DFT results

r2SCAN+rVV10 predicts that cobalt(II) telluride in P63/mmc, hexagonal has a spin polarisation of the current, negative for the minority spin of 0.00 %, a root-mean-square Fermi velocity of 3.22 10⁵ m/s, a lowest plasma frequency of any direction of 1.99 eV, a resistivity times mean free path of 38.9 10⁻¹⁶ Ω m², a resistivity times mean free path, along the best axis of 31.7 10⁻¹⁶ Ω m² and a resistivity times mean free path, along the worst axis of 43.7 10⁻¹⁶ Ω m². r2SCAN meta-GGA predicts that ZrY3N4 in Cmmm, orthorhombic has a spin polarisation of the current, negative for the minority spin of 0.00 %, a lowest plasma frequency of any direction of 4.67 eV, a highest plasma frequency of any direction of 5.02 eV, a resistivity times mean free path of 19.2 10⁻¹⁶ Ω m², a resistivity times mean free path, along the best axis of 18.3 10⁻¹⁶ Ω m² and a resistivity times mean free path, along the worst axis of 20.6 10⁻¹⁶ Ω m². r2SCAN+rVV10 gives Bi2Au2Ca3 in Immm, orthorhombic a spin polarisation of the current, negative for the minority spin of 0.00 %, a root-mean-square Fermi velocity of 3.67 10⁵ m/s, a lowest plasma frequency of any direction of 1.48 eV, a resistivity times mean free path of 40.6 10⁻¹⁶ Ω m², a resistivity times mean free path, along the best axis of 29.4 10⁻¹⁶ Ω m² and a resistivity times mean free path, along the worst axis of 68.2 10⁻¹⁶ Ω m². DFT (PBEsol) gives SnNi2Sc2 in P4/mbm, tetragonal a spin polarisation of the current, negative for the minority spin of 0.00 %. r2SCAN meta-GGA gives CaNi4B in P6/mmm a spin polarisation of the current, negative for the minority spin of 0.00 %, a lowest plasma frequency of any direction of 3.11 eV, a highest plasma frequency of any direction of 3.26 eV, a resistivity times mean free path of 17.2 10⁻¹⁶ Ω m², a resistivity times mean free path, along the best axis of 17.0 10⁻¹⁶ Ω m² and a resistivity times mean free path, along the worst axis of 17.5 10⁻¹⁶ Ω m². r2SCAN+rVV10 predicts that Pt4PdSb2 in I4/mcm, tetragonal has a spin polarisation of the current, negative for the minority spin of 0.00 %, a root-mean-square Fermi velocity of 3.25 10⁵ m/s, a lowest plasma frequency of any direction of 2.90 eV, a resistivity times mean free path of 15.4 10⁻¹⁶ Ω m², a resistivity times mean free path, along the best axis of 10.9 10⁻¹⁶ Ω m² and a resistivity times mean free path, along the worst axis of 19.3 10⁻¹⁶ Ω m². r2SCAN+rVV10 predicts that BaIn in Cmcm has a spin polarisation of the current, negative for the minority spin of 0.00 %, a root-mean-square Fermi velocity of 1.77 10⁵ m/s, a lowest plasma frequency of any direction of 0.33 eV, a resistivity times mean free path of 615.6 10⁻¹⁶ Ω m², a resistivity times mean free path, along the best axis of 492.6 10⁻¹⁶ Ω m² and a resistivity times mean free path, along the worst axis of 734.7 10⁻¹⁶ Ω m².